DFT results

transition-state theory on HSE06-D3(BJ)//r2SCAN+rVV10 with a ωB97M-V cluster correction predicts that the etch step (*O)3SiCl + HCl(g) + H2O(g) → (*O)2SiCl2 + *OH + H2O(g) (HCl breaking the Si-O back bond, with H2O as the proton's relay) on α-cristobalite SiO2(101) with 4.9 Cl per nm² (1.63 nm² cell) (remark: r2SCAN+rVV10 missed its lab check on barriers; the products lie above the transition state) has a log₁₀[k(25 °C)/s⁻¹] for reaction from the adsorbed complex of -17.0, a log₁₀[k(250 °C)/s⁻¹] for reaction from the adsorbed complex of -5.2 and a log₁₀[k(600 °C)/s⁻¹] for reaction from the adsorbed complex of 1.1.